DFT results

RPBE on r2SCAN geometries predicts that dissolved Li in NbN (P-6m2) (rich limits set by the pure elements or spontaneous vacancies, ignoring other compounds) (remark: the same calculation in r2SCAN missed its lab check) has a Nb-rich equilibrium activation enthalpy of diffusion via V_Nb, with its most stable site as the zero of energy of 4.50 eV and a Q (V_Nb mechanism, equilibrium, N-rich, from the most stable site) of 2.59 eV.